DFT results

Formula & Case & Method & Remark & Bulk-referenced electron affinity (average of the two surfaces) [eV] \\
\hline
a free-standing (100) film of 6 cation layers cut from antipolar orthorhombic (Pbca) HfO2 & indexed on a 10.0 × 5.2 × 5.0 Å cell, with 3 H2O taken up on each face per 26 Å² cell & one-shot HSE06 on r2SCAN+rVV10 orbitals and geometries & not checked against measurements; some molecules are loosely bound and turn easily; sensitive to the arrangement of H; the k-mesh can miss a band edge & 2.48 \\